DFT results

We ran r²SCAN on Zr6AlN (space group R-3) and found that its resistivity from phonons at 300 K (in the basal plane) is 99.46 μΩ cm, its resistivity from phonons at 300 K (along c) is 63.96 μΩ cm, its electron-phonon coupling constant λ is 0.534 and its electrons' mean free path at 300 K is 2.196 nm.

When Zr₃AlC₂ (space group #194) (lattice parameters set to Ti₃AlC₂ values) is calculated with PBEsol, the resistivity from phonons at 300 K (in the basal plane) is 36.86 μΩ cm, the resistivity from phonons at 300 K (along c) is 150.5 μΩ cm, the electron-phonon coupling constant λ is 0.921 and the electrons' mean free path at 300 K is 4.264 nm.